Computed values

## Th$_{2}$C in R$\bar{3}$m
r2SCAN+D4 results
compression modulus: 59 GPa

## Nd$_{2}$MgSiO$_{6}$ in R$\bar{3}$
r2SCAN results
compression modulus: 187 GPa

## Sr$_{2}$SnTe$_{4}$ in Ama2
r2SCAN+rVV10 results
compression modulus: 25 GPa

## LaBN$_{2}$ in R$\bar{3}$c
r2SCAN results
compression modulus: 144 GPa

## MnSiO3 in C2/c
r2SCAN+U results
compression modulus: 93 GPa
lab value: bulk modulus = 88 GPa (clinopyroxene HP-C2/c, high-pressure phase)

## monosodium phosphoramidate (NaPO$_{3}$NH$_{3}$) in R$\bar{3}$
r2SCAN+rVV10 results
compression modulus: 41 GPa

## Zn$_{4}$WN$_{4}$Te in I$\bar{4}$
r2SCAN results
compression modulus: 125 GPa

## IrPt$_{8}$Zn$_{2}$Al in P4/mmm
r2SCAN results
compression modulus: 243 GPa